Simulation summary

When CaLaIrGa (Amm2) is calculated with DFT (r2SCAN), the mean atoms-in-molecules (AIM) basin volume for Ca is 15.2 Å³, the mean atoms-in-molecules (AIM) basin volume for La is 24.1 Å³, the mean atoms-in-molecules (AIM) basin volume for Ir is 32.5 Å³ and the mean atoms-in-molecules (AIM) basin volume for Ga is 27.6 Å³.

When OsLi2O4 (P-1) is calculated with r2SCAN shifted to the HSE06 gap, the principal refractive index at 589 nm (axis inclined 30° to c) is 2.43, the refractive index at 589 nm nearly normal to the ac plane is 2.60 and the refractive index at 589 nm in a direction 30° from the a axis is 3.84.

When CuY2P2O (C2/m) is calculated with r2SCAN shifted to the HSE06 gap, the RI (long-wavelength limit) is 3.88, the ε_∞ is 15.0, the index of refraction n for 589 nm light is 3.75, the long-wavelength Δn is 0.980, the birefringence value (Δn) at λ = 589 nm is 0.472 and the energy at which direct absorption first reaches 1 per micrometre is 0.49 eV.

We ran DFT (r2SCAN) on W2AgYO8 (P2/c) and found that its valence-band separation E_v1 − E_v2 is 0.12 eV.

We ran DFT (r2SCAN) on Cu5As (Cmme) and found that its imaginary part of the dielectric constant due to interband transitions at 0.5 eV is 93, its imaginary part of the dielectric constant due to interband transitions at 0.75 eV is 84, its imaginary part of the dielectric constant due to interband transitions at 1 eV is 58, its imaginary part of the dielectric constant due to interband transitions at 1.25 eV is 41, its imaginary part of the dielectric constant due to interband transitions at 1.5 eV is 30 and its imaginary part of the dielectric constant due to interband transitions at 2 eV is 19.

When GaIr2 (C2/m) is calculated with DFT (r2SCAN), the Ir 5d partial density of states at the Fermi level per eV per Ir atom is 0.70, the Ga 4s partial density of states at the Fermi level per eV per Ga atom is 0.056 and the Ga 4p partial density of states at the Fermi level per eV per Ga atom is 0.11.

We ran r2SCAN+rVV10 shifted to the HSE06 gap on Os2OBr8 (C2/m) and found that its RI (long-wavelength limit) is 2.86, its ε_∞ is 8.20, its index of refraction n for 589 nm light is 2.66, its long-wavelength Δn is 0.276, its birefringence value (Δn) at λ = 589 nm is 0.196 and its energy at which direct absorption first reaches 1 per micrometre is 1.19 eV.

We ran r2SCAN+U on WCs3Cl2F6 (C2/m) and found that its electron density-of-states effective mass is 17 m0, its effective density of states in the conduction band at 300 K is 1.7e+21 per cm³, its energy distance to the next-lowest conduction band with the same spin orientation is 0.00 eV, its E_CBM(opposite spin) − E_CBM is 0.44 eV, its density of states effective mass of holes is 12 m0 and its effective density of states in the valence band at 300 K is 1.1e+21 per cm³.

We ran DFT (r2SCAN) on Ga9Ru3Dy2 (Cmcm) and found that its Dy 5d partial density of states at the Fermi level per eV per Dy atom is 0.64, its Ru 4d partial density of states at the Fermi level per eV per Ru atom is 0.72, its Ga 4s partial density of states at the Fermi level per eV per Ga atom is 0.023 and its Ga 4p partial density of states at the Fermi level per eV per Ga atom is 0.23.

When BaCa2MgPt (P4/mmm) is calculated with DFT (r2SCAN), the atomic volume is 34.0 Å³/atom.

We ran r2SCAN+rVV10 on Th(NO3)2(OH)2·2H2O (C2/c) and found that its valence-band separation E_v1 − E_v2 is 0.00 eV.

When Ga4Pt2RhBa (R-3m) is calculated with DFT (r2SCAN), the hyperbolic bandwidth is 0.00 eV and the mean imaginary part of the interband dielectric function from 800 to 2500 nm is 26.

When Cu2AgCaF8 (I-4) is calculated with r2SCAN+U, the Ag 4d electron count per atom (filled states) is 9.3, the occupied Ag 4d band center relative to the valence band maximum is -1.80 eV, the Cu 3d electron count per atom (filled states) is 9.1, the occupied Cu 3d band center relative to the valence band maximum is -2.77 eV, the F 2p electron count per atom (filled states) is 5.7 and the occupied F 2p band center relative to the valence band maximum is -2.54 eV.

When C2H6MnO6P2 (P-1) is calculated with r2SCAN+rVV10, the convex hull distance ΔE_hull is 34 meV atom⁻¹, the cohesive energy E_c is 4.68 eV per atom and the ρ_calc is 2.52 g/cc.

We ran DFT (r2SCAN) on ZrMg4Sc (Pmmm) and found that its scandium site moment is 0.24 μB and its zirconium site moment is 0.26 μB.

When Cs2PoBr2Cl4 (I4/mmm) is calculated with hybrid DFT (HSE06), the calculated band-gap energy is 3.50 eV.